{"compound": "Hf2 O5 Ti1", "space_group": "Cmc21", "system": "pressurized to 8 GPa", "method": "DFT-HSE06", "maximum atom-resolved spin moment [μ_B]": 1.350}
{"compound": "Fe2Cr3O12", "space_group": "P21/c", "method": "LDA+U", "remark": "not the ground state; doubtful: the cell isn't fully relaxed", "net magnetization [Bohr magnetons per atom]": 0.6}